Calculated properties

Formula	Space group	Theory	Remark	top zone-centre optical mode [cm⁻¹]
Co1 Cu2 Ni1	P$\bar{6}$m2	MACE-MPA-0 (machine-learned potential)	without LO-TO splitting	249
In1 Ir1 O4	I4$_1$md	DFT (PBEsol)	without LO-TO splitting	741
B6 Ni3 Y2	Cmmm	SevenNet-l3i5 (machine-learned potential)	without LO-TO splitting	898
Pt3 S4 Se4 Sn1	Cm	PET-OMat-S+D3(BJ) (machine-learned potential)	without LO-TO splitting	330